Computed values

DFT-r2SCAN gives Ag6 Au1 Mg1 in P4/mmm, no. 123 an abs. cross section per particle volume (small sphere in water, 400–700 nm) of 39 μm²/μm³ and an abs. cross section per particle volume (small sphere in water, 700–1350 nm) of 0.81 μm²/μm³.